Computed values

Within HSE06 + one-dimensional multiphonon theory, Rh on Hf's site in monoclinic HfO2 (space group P21/c) (net spin 1 μB at charge 0 and 0 μB at charge -1) (remark: the host also self-traps holes; from an extrapolated curve; other routes probably dominate; such values missed their lab check badly, and real capture can be far faster) is found to have a direct MPE hole capture cross section at 300 K (initial charge -1) of 1.1e-17 cm², a direct MPE hole capture cross section at 150 K (initial charge -1) of 9.2e-18 cm², a direct MPE hole capture cross section at 450 K (initial charge -1) of 2.1e-17 cm², a hole capture coefficient C_p at 300 K by direct multiphonon capture, initial charge state -1 of 7.4e-11 cm³/s and a thermal activation energy of σ_p near 300 K, hole capture by the defect in charge state -1 of 0.03 eV.